First-principles data

Compound & System & Theory & Remark & ε$_{vert}$(-2 → -3) − E$_{VBM}$ of 4H-SiC [eV] & E(q = -3, geometry of q = -2) − E(q = -3, relaxed geometry) [eV] & ε$_{vert}$(-3 → -2) − E$_{VBM}$ of 4H-SiC [eV] & E(q = -2, geometry of q = -3) − E(q = -2, relaxed geometry) [eV] & ΔQ between the relaxed geometries of charge states -2 and -3 [amu^½ Å] \\
\hline
Si vacancy near the interface of SiO2 on 4H-SiC(11-20) & 5.3 Å into the 4H-SiC from interface 2, at a site bonded to 4 C & DFT-HSE06 & one site in one model; this method missed its lab check & 3.20 & 0.35 & 2.50 & 0.35 & 0.9 \\